{"compound": "W", "space_group": "Pm-3n", "system": "K dissolved", "method": "r2SCAN meta-GGA", "remark": "this method missed its lab check on differences between solutes", "equilibrium activation energy of diffusion by vacancies, from its most stable site [eV]": 5.45}
{"compound": "H-Si(100) surface (2×1, 1 H on each dimer atom)", "system": "etch step (*Si)2(*SiH)SiI + HI(g) → (*Si)(*SiH)SiI2 + *SiH (HI breaking the Si-Si back bond), 1.18 nm² cell", "method": "RPBE//r²SCAN+rVV10", "remark": "not checked against measurements", "adsorption energy before reaction (negative if bound) [eV]": 0.05, "reaction energy (from the separated reactants to the product) [eV]": 1.55, "reaction energy (from the separated reactants to the product, at the best site found) [eV]": 0.73}
{"compound": "a-GaZnO (Ga:Zn = 2:1)", "system": "O atom (bonded to 2 Ga and 1 Zn; 2.95 Å from the defect) at an O vacancy (charge 0; the missing O was bonded to 3 Ga; nearest metals Ga at 1.4 Å, Ga at 2.2 Å, Ga at 2.8 Å, Zn at 3.3 Å and Ga at 3.3 Å)", "method": "HSE06 on r²SCAN geometries", "remark": "such values missed their lab check; a learned potential made the glass", "quadrupole coupling C_Q of ¹⁷O [MHz]": 4.97}
{"compound": "substitutional As on the Ga site near the interface of HfO2 on GaAs(110)", "system": "7.1 Å into the GaAs from interface 2, the lower (110) face of GaAs against HfO2, at a site bonded to 4 As", "method": "HSE06 hybrid DFT", "remark": "one site in one model; this method missed its lab check", "transition level above valence band of GaAs (+2/+1) [eV]": 0.38, "transition level below conduction band of GaAs (+2/+1) [eV]": 0.86, "transition level above valence band of amorphous HfO2 (+2/+1) [eV]": 3.58, "transition level below conduction band of amorphous HfO2 (+2/+1) [eV]": 1.98, "transition level above valence band of GaAs (+1/0) [eV]": 0.75, "transition level below conduction band of GaAs (+1/0) [eV]": 0.50}